Simulation summary

According to r2SCAN, Zn2SnO4 (P4122) with Ga replacing 12.5% of the Zn atoms, i.e. 3.1×10²¹ Ga atoms per cm³ (ordered neutral dopant array, site with 6 oxygen neighbours, undoped r2SCAN cell, site symmetry 2) (remark: not checked against measurements; another form is close in energy, and other methods may prefer it) has a shift of the Fermi level relative to the conduction band edge due to spin-orbit coupling (rigid-band undoped host, same electron count) of -0.001 eV.
According to r2SCAN, wurtzite GaN co-doped with Mg (16.7% of cation sites) and Si (16.7% of cation sites) ((0001) layer under equibiaxial strain of -2%, one Ga32Mg8Si8N48 special quasi-random cell, domain-wall-free polarity inversion through the h-BN-like layered structure) (remark: the same calculation in r2SCAN+rVV10 missed its lab check; real films switch at far lower fields) has an Ec (intrinsic, max. path slope, forward) of 52.8 MV/cm and an intrinsic coercive field for backward switching, from the steepest slope of the energy path of 53.5 MV/cm.
According to HSE06, an Al vacancy near the heterointerface of Al0.5Ga0.5N grown pseudomorphically on GaN(0001) (interface 2: N-polar GaN(000-1) in contact with Al0.5Ga0.5N, site 1.0 Å into Al0.5Ga0.5N with 4 N neighbours) (remark: one site in one model; one charge is only metastable; the defect moves or rebonds away from this site; not converged with the cell's size; this method missed its lab check) has a Franck–Condon (vertical) charge transition level, +4 → +3, above the GaN valence band edge of 0.71 eV, an energy gained by relaxing the defect in charge state +3 from the geometry of charge state +4 of 0.73 eV, a Franck–Condon (vertical) charge transition level, +3 → +4, above the GaN valence band edge of -0.60 eV, an energy gained by relaxing the defect in charge state +4 from the geometry of charge state +3 of 0.58 eV and a ΔQ (+4/+3) of 1.9 amu^½ Å.
According to r2SCAN+rVV10, SiH2(NMe2)2 adsorbed on Si(111), with one H on each top Si atom (coverage 0.87 per nm², intact) has a net atoms-in-molecules (Bader) charge on the adsorbate of 0.00 e and a vacuum-level change caused by the adsorbate of 0.24 eV.
At the HSE06 on r2SCAN geometries level, an O atom (of a hydroxyl; neighbours Ga at 1.98 Å (which has 5 O), Zn at 1.98 Å (4 O), Zn at 2.00 Å (4 O); H at 1.019 Å; 1.02 Å from the defect) at interstitial H (charge +1; as a hydroxyl; nearest metals Zn at 2.3 Å, Ga at 2.3 Å, Zn at 2.4 Å, Ga at 2.6 Å and Ga at 2.6 Å) in amorphous Ga-Zn oxide (Ga:Zn = 1:1) (remark: such values missed their lab check; a learned potential made the glass) shows a ¹⁷O QCC (C_Q) of -2.73 MHz and an EFG asymmetry parameter η of 0.21.
At the ωB97X-D3(BJ) level, the transition state of the gas-phase ligand exchange NbH3Cp2 + Al(CH3)3 → NbH3(CH3)Cp + Al(CH3)2Cp (singlet path, step 1 of 2) shows a modulus of the imaginary frequency ω‡ of 115 cm-1 and a sum of Hirshfeld charges on the atoms of the first reactant of 0.21 e.
According to r2SCAN+rVV10, polar orthorhombic (Pca21) ZrO2 with Zn on 3.12% of the cation sites and compensating vacancies on 1.56% of the O sites ((001) film at 0% biaxial strain, one quasi-random Zr31ZnO63 cell, uniform polarization reversal through the tetragonal structure) (remark: this method missed its lab check; real films switch at far lower fields) has an Ec (intrinsic, max. path slope, forward) of 8.3 MV/cm and an intrinsic coercive field for backward switching, from the steepest slope of the energy path of 6.7 MV/cm.
At the rev-vdW-DF2//r2SCAN+rVV10 level, the reaction O-H* + BCl3 → O-BCl2* + HCl (first ligand exchange) on hydroxylated wurtzite ZnO(10-10), with 3.0 terminal OH, 3.0 bridging OH and 3.0 H2O per nm² (1.34 nm² cell) (remark: r2SCAN+rVV10 missed its lab check on barriers; other bonds change too; the path ends above the lowest product, and the step's own rise may be far lower; the products lie above the transition state; the saddle covers only part of the step) shows an effective energy barrier including the desorption step (largest climb from any state to any later state) of 0.96 eV.
According to r2SCAN, an O atom (bonded to 1 In and 2 Ga; 3.24 Å from the defect) at an O vacancy (charge +2; the missing O was bonded to 3 Ga; nearest metals Ga at 1.9 Å, Ga at 2.2 Å, Ga at 2.8 Å, Ga at 3.0 Å and Ga at 3.3 Å) in amorphous In-Ga-O with In:Ga = 1:5 (remark: such values missed their lab check; a learned potential made the glass; includes a lasting rearrangement of the glass) has a ¹⁷O QCC (C_Q) of 5.99 MHz and an EFG asymmetry parameter η of 0.32.
According to r2SCAN ΔSCF on r2SCAN+rVV10 geometries, a C atom (bonded to 3 H and Pt, and to Ta of the surface) of intact adsorbed Pt(MeCp)Me3 on bare, distorted (100) surface of cubic TaN (surface concentration Γ = 0.65 nm⁻²) (remark: not checked against measurements; the thin slab distorts; the surface is metastable, as it has a lower form; partly dissociated, with a bond stretched by over 18%; the slab is probably too thin, so it may be 0.4 eV off) has a C 1s XPS chemical shift vs. C bonded to 3 H and Pt in gas-phase (MeCp)PtMe3 (adsorbate-free surface work function added) of -1.94 eV, an initial-state part of the C 1s shift (relative to C bonded to 3 H and Pt in gaseous Pt(MeCp)Me3, after adding the adsorbate-free surface's work function) of 0.05 eV and a final-state (screening) part of the C 1s shift (relative to C bonded to 3 H and Pt in gaseous Pt(MeCp)Me3, after adding the adsorbate-free surface's work function) of -1.99 eV.
At the r2SCAN+rVV10 level, a gain peak (mostly the symmetric C-H stretch of CH3 bonded to N; the higher in wavenumber of 2 such) in the infrared difference spectrum (after less before, reacting groups only, field normal to the surface, 20 cm-1 line width) of the step Ge-H* + Hf(NMe2)4 → Ge-Hf(NMe2)3* + HNMe2 on H–Ge(100)(2×1) with one Ge–H bond per dimer atom (cell covering 1.3 square nanometres) (remark: not checked against measurements; the product may have lower forms) shows an IR intensity gain per cell, expressed as a single line of equal peak height of 69 km/mol.
At the r2SCAN+rVV10 level, the band of the Al-O stretch of OH bonded to Al (one mode per cell) at the reacting site before the step O-H* + SiMe3(NMe2) → O-SiMe3* + HNMe2 on hydroxylated α-Al2O3(1-102), with 4.1 terminal OH and 4.1 bridging OH per nm² (1.2 nm² cell) (remark: such values missed their lab check in r2SCAN+rVV10) shows a harmonic wavenumber of 675 cm-1 and a harmonic vibrational frequency upon H-to-D isotopic substitution of 672 cm-1.